Computed values

According to LDA, ordered Cs<sub>0.5</sub>K<sub>0.5</sub>CaAs (Pmmm) has a DOS near E<sub>F</sub> (about ±0.2 eV) of 0.318 states/eV per atom. At the r2SCAN level, HfTi2NbN4 (P2/m) shows a DOS near E<sub>F</sub> (about ±0.2 eV) of 0.422 states/eV per atom. According to PBEsol, GaGeN2 (P63/mmc) has a DOS near E<sub>F</sub> (about ±0.2 eV) of 0.340 states/eV per atom. At the PBEsol level, cubic BaNbO<sub>3</sub> (shear strain of +1.5% between the [110] and [001] directions) shows a DOS near E<sub>F</sub> (about ±0.2 eV) of 0.245 states/eV per atom, a strain-induced change in total energy of 0.756 meV per atom and a shear stress of 1.206 GPa.